First-principles data

TeS in P1, mobile electrons
functional: HSE06 + spin-orbit coupling
thermoelectric power (TEP) at 600 K with doping of 1e+18 per cubic centimetre: -543 μV/K
thermoelectric power (TEP) at 600 K with doping of 1e+19 per cubic centimetre: -347 μV/K
thermoelectric power (TEP) at 600 K with doping of 1e+20 per cubic centimetre: -173 μV/K
thermoelectric power (TEP) at 600 K with doping of 1e+21 per cubic centimetre: -94 μV/K